| formula | symmetry | theory | result |
|---|---|---|---|
| Y2InN | Cmcm | DFT-r2SCAN | 450 nm reflectance 44 %; 550 nm reflectance 44 %; 633 nm reflectance 45 %; 650 nm reflectance 46 % |
| O$_2$Si | C2/c | DFT-r2SCAN | avg. Bader charge (Si) 3.37 e; avg. Bader charge (O) -1.69 e |